DFT results

hexagonal Mg14AlSb in P-6m2; DFT-LDA; density of states within about 0.4 eV of the Fermi energy: 0.412 states/eV per atom
TaMo3S8 in Pmm2, -2.4% uniaxial strain along [001], other dimensions held; PBE+D3(BJ); density of states within about 0.4 eV of the Fermi energy: 0.236 states/eV per atom; E_strain: 7.780 meV per atom; σ_uniaxial (tensile > 0): -5.786 GPa
monoclinic Ga3Al2InSb6 in Cm; PBEsol+D3; density of states within about 0.4 eV of the Fermi energy: 0.396 states/eV per atom
La2Ag3Pd3Al4 in Amm2; GGA-PBEsol; density of states within about 0.4 eV of the Fermi energy: 0.543 states/eV per atom